Computed values

| formula | symmetry | theory | enthalpy of formation [eV per atom] |
|---|---|---|---|
| Rb₂SiS₃ | C2/m, #12 | r²SCAN | -1.3 |
| BaSr₂Y₆O₁₂ | P6̄, #174 | r²SCAN | -3.6 |
| NdZnSbO | P4/nmm, #129 | HSE | -1.8 |
| Nb₂Pd | Fmmm, #69 | r²SCAN | -0.2 |
| In₅Bi₂Te | Fmm2, #42 | r²SCAN | -0.1 |
| ZnBeTe₂ | P4̄m2, #115 | r²SCAN | -0.5 |
| NiV₂S₄ | C2/m, #12 | r²SCAN | -1.0 |
| brownmillerite-type Sr₂In₂O₅ | - | r²SCANh | -2.4 |